First-principles data

According to PBEsol, a C4Si2TiW(11-20) slab (P3m1) (film 7.9 angstroms in thickness) has a work function of 4.3 eV. At the PET-OMat-S (machine-learned potential) level, a neutral Cu-site vacancy (V_Cu) in Al4CuTi (I4/mmm) (24-atom supercell, elemental reference states) shows an E_form of 1.4 eV.